Simulation summary

With PBEsol on r2SCAN geometries, we obtain for Be-for-Nb substitution in amorphous NbN (avg. over sites) (remark: not checked against measurements; a learned potential made the glass; some hops differ from the host atom's; only 1 site gave a value; sites were chosen for an easy hop of the host's atom) a dopant–vacancy pair binding energy, adjacent Nb vacancy, positive if attractive of -0.57 eV and an excess activation energy of vacancy-mediated hopping over Nb's own (hop barrier difference less vacancy binding) of -1.44 eV.
With PBEsol on r2SCAN geometries, we obtain for Au-for-Nb substitution in amorphous NbN (avg. over sites) (remark: not checked against measurements; a learned potential made the glass; some hops differ from the host atom's; only 1 site gave a value; sites were chosen for an easy hop of the host's atom) a dopant–vacancy pair binding energy, adjacent Nb vacancy, positive if attractive of 0.05 eV and an excess activation energy of vacancy-mediated hopping over Nb's own (hop barrier difference less vacancy binding) of -2.42 eV.
Calculations on P-for-Nb substitution in amorphous NbN (avg. over sites) with PBEsol on r2SCAN geometries (remark: not checked against measurements; a learned potential made the glass; only 2 sites gave a value; sites were chosen for an easy hop of the host's atom) yield a dopant–vacancy pair binding energy, adjacent Nb vacancy, positive if attractive of -0.15 eV and an excess activation energy of vacancy-mediated hopping over Nb's own (hop barrier difference less vacancy binding) of -0.63 eV.